Calculated properties

Hf3Mo2Zn in Cmmm; DFT-r2SCAN; mean Bader charge on hafnium atoms 1.10 e; mean Bader charge on molybdenum atoms -1.16 e; mean Bader charge on zinc atoms -0.98 e
Y3Ir2Ga2 in Pbcm; DFT-r2SCAN; mean Bader charge on yttrium atoms 1.63 e; mean Bader charge on iridium atoms -1.93 e; mean Bader charge on gallium atoms -0.52 e
CdF4 in C2/m; r²SCAN+rVV10; mean Bader charge on cadmium atoms 1.52 e; mean Bader charge on fluorine atoms -0.38 e
Y2Ag2GeSi in P-6m2; DFT-r2SCAN; mean Bader charge on yttrium atoms 1.75 e; mean Bader charge on silver atoms -0.73 e; mean Bader charge on germanium atoms -1.04 e; mean Bader charge on silicon atoms -0.99 e
NaCe3Se4 in Pm-3m; r²SCAN+rVV10; mean Bader charge on sodium atoms 0.85 e; mean Bader charge on cerium atoms 1.62 e; mean Bader charge on selenium atoms -1.43 e
Ca3YIn2 in Pmc2_1; DFT-r2SCAN; mean Bader charge on calcium atoms 1.25 e; mean Bader charge on yttrium atoms 1.28 e; mean Bader charge on indium atoms -2.52 e
PtTi4S8 in C2/m; DFT-r2SCAN; mean Bader charge on platinum atoms 0.35 e; mean Bader charge on titanium atoms 1.78 e; mean Bader charge on sulfur atoms -0.93 e
Cs2LiP in Cmcm; r²SCAN+rVV10; mean Bader charge on cesium atoms 0.66 e; mean Bader charge on lithium atoms 0.84 e; mean Bader charge on phosphorus atoms -2.16 e
RbLiN2H4S2O6 in P-1; DFT-r2SCAN; mean Bader charge on rubidium atoms 0.91 e; mean Bader charge on lithium atoms 0.91 e; mean Bader charge on nitrogen atoms -1.39 e; mean Bader charge on hydrogen atoms 0.46 e; mean Bader charge on sulfur atoms 3.90 e; mean Bader charge on oxygen atoms -1.45 e
ScPtZn3 in P21/m; DFT-r2SCAN; mean Bader charge on scandium atoms 1.63 e; mean Bader charge on platinum atoms -1.41 e; mean Bader charge on zinc atoms -0.07 e
Tl3TiCl6 in P2_1/c; r²SCAN+U+rVV10; mean Bader charge on thallium atoms 0.76 e; mean Bader charge on titanium atoms 1.93 e; mean Bader charge on chlorine atoms -0.70 e
ScRh2In in Fm-3m; DFT-r2SCAN; mean Bader charge on scandium atoms 1.60 e; mean Bader charge on rhodium atoms -1.01 e; mean Bader charge on indium atoms 0.43 e